First-principles data

| Crystal | Space group | Method | Result |
|---|---|---|---|
| MoSnTe4 | P3m1, #156 | rev-vdW-DF2 | calculated density 7.068 g/cm^3; mean NN distance 2.868 Å; lattice parameter a 3.804 Å; length of lattice vector c 13.60 Å; mean distance d_avg of the 6 nearest atoms from the Mo site 2.785 Å |
| W4Mo3N7 | P3m1, #156 | r2SCAN | calculated density 13.02 g/cm^3; mean NN distance 2.172 Å; lattice parameter a 2.863 Å; length of lattice vector c 20.14 Å |